When trigonal AlGaInP$_3$ (P3m1) is calculated with revPBE (remark: doubtful: it includes the strain energy of another functional's geometry), the E$_f$ is -0.41 eV per atom.